First-principles data

Within DD-PBE0 on HSE06 geometries, Li_Al in alpha-Al2O3 (charge -1, spin 1/2, about C1 symmetry, nucleus: Al with 6 O at 1.83 to 1.97 Å, 1.87 Å from the atom with the most spin) is found to have a ²⁷Al quadrupolar coupling constant of -2.37 MHz and a net unpaired spin inside the atomic Voronoi polyhedron of -0.008 electrons.
Within PBEsol on HSE06 geometries, the Hf_Al-Ca_Al associate in 2H-AlN (charge +1, spin 1/2, about C1 symmetry, nucleus: Al with 4 N at 1.85 to 1.94 Å, 1.94 Å from the atom with the most spin) is found to have a ²⁷Al quadrupolar coupling constant of 8.16 MHz and a net unpaired spin inside the atomic Voronoi polyhedron of 0.002 electrons.
Within DD-PBE0 on HSE06 geometries, the Al_C-Al_C associate in C (#227) (charge +1, spin 1/2, about Cs symmetry, nucleus: Al with 9 C at 1.78 to 2.13 Å and 1 Al at 2.19 Å, part of the defect, 3.56 Å from the atom with the most spin) is found to have a ²⁷Al quadrupolar coupling constant of 9.50 MHz and a net unpaired spin inside the atomic Voronoi polyhedron of 0.004 electrons.
Within r2SCAN on HSE06 geometries, the S_O-Al_Si associate in alpha-quartz O2Si (charge +2, spin 1/2, about C1 symmetry, nucleus: Al with 4 O at 1.66 to 1.92 Å and 1 Si at 2.62 Å, part of the defect, 3.57 Å from the atom with the most spin) (remark: the sign means little, as η is near 1) is found to have a ²⁷Al quadrupolar coupling constant of 18.1 MHz.
The Al_Ge-Al_Ge associate in rutile GeO2 (#136) (charge 0, spin 1, about Cs symmetry, nucleus: Al with 6 O at 1.82 to 1.98 Å, part of the defect, 1.98 Å from the atom with the most spin) was studied in r2SCAN on HSE06 geometries, where its ²⁷Al quadrupolar coupling constant equals 3.54 MHz and its net unpaired spin inside the atomic Voronoi polyhedron equals -0.012 electrons.
The N_O-Al_Si associate in zircon (O4SiZr) (charge +3, spin 1/2, about C1 symmetry, nucleus: Al with 4 O at 1.70 to 1.81 Å, part of the defect, 2.94 Å from the atom with the most spin) was studied in PBEsol on HSE06 geometries, where its ²⁷Al quadrupolar coupling constant equals -12.9 MHz and its net unpaired spin inside the atomic Voronoi polyhedron equals 0.001 electrons.
Within DD-PBE0 on HSE06 geometries, the Al_Y-Al_Y associate in cubic O3Y2 (#206) (charge +1, spin 1/2, on the Y site with 6 O at a mean 2.28 Å and the Y site with 6 O at a mean 2.28 Å, about C1 symmetry, nucleus: Al with 5 O at 1.85 to 1.97 Å, part of the defect, 1.97 Å from the atom with the most spin) (remark: a lower, rearranged state exists) is found to have a ²⁷Al quadrupolar coupling constant of 3.22 MHz and a net unpaired spin inside the atomic Voronoi polyhedron of -0.010 electrons.